Calculated properties

Formula & Case & Method & Hirshfeld charge on each NH2 group [e] \\
\hline
gaseous N2H4 & name: hydrazine & ωB97X-D3(BJ) & 0.00 \\